Calculated properties

r2SCAN meta-GGA predicts that HfTiMoNi in P4mm, tetragonal has a N(E) within ~0.2 eV of E_F of 0.831 states/eV per atom, a Drude plasma energy ħω_p averaged over directions of 4.627 eV, a bare in-plane plasma frequency ω_p,ab of 4.902 eV, a bare c-axis plasma frequency ω_p,c of 4.019 eV, a ρ_0λ averaged over transport directions of 9.954 10⁻¹⁶ Ω m² and a ρλ perpendicular to the c-axis of 8.366 10⁻¹⁶ Ω m².

r2SCAN meta-GGA gives InAuSb2 in Pmm2, orthorhombic (keeping the InGaSb2 lattice) (remark: doubtful: the cells may differ in a second way, such as a distortion that only some of them made, so their differences needn't come from the stated change) a lowest zone-center optical phonon frequency (negative if imaginary) of 17.60 cm⁻¹.

DFT-LDA gives SnC2N2Te2 in P-1, triclinic a hole effective mass (harmonic mean over directions) of 0.515 m_0.

optPBE-vdW predicts that IrSF in P3m1, trigonal (external pressure of 4 GPa) has a computed energy band gap of 1.04 eV.

GGA-PBEsol predicts that GaSc4InN6 in P3m1, trigonal has a V/N of 11.1 Å³/atom.

PET-OMAD-S+D3(BJ) (machine-learned potential) predicts that Sc2InAlN4 in C2/m has a VRH shear modulus G of 133.3 GPa, a VRH-averaged elastic modulus E of 329.2 GPa, a Poisson's ratio ν_H in the Hill approximation of 0.235, a longitudinal acoustic velocity (polycrystalline average) of 8.245 km/s, an aggregate shear-wave velocity V_S of 4.854 km/s and a Debye temperature from elastic constants of 730.1 K.

GAM gives NiCN2 in R-3m, rhombohedral (-4.5% biaxial strain in (0001), no Poisson relaxation) a magnetic moment of 0.00 μB/atom.

DFT-LDA predicts that GaSb3SeTe5 in Pm, monoclinic (remark: doubtful: it includes the strain energy of another functional's geometry) has a formation energy of -0.14 eV atom⁻¹.